- reaction Ru(CH2CHCHCH2)(PhEt)* → Ru(CH2CHCHCH2)* + PhEt* on Ru(10-15) precovered with 5.9 NH per nm², 1.69 nm² cell, PhEt: ethylbenzene: r²SCAN+rVV10//rev-vdW-DF2 (remark: the same calculation in rev-vdW-DF2 missed its lab check on clean surfaces' barriers; the barrier may be far too high, as the path may not begin at the reactant's lowest pose; the layer rearranges into a higher form than its reference, and a lower one may exist; the search may have missed a lower arrangement of the layer) ETS relative to the gas-phase reactant -2.15 eV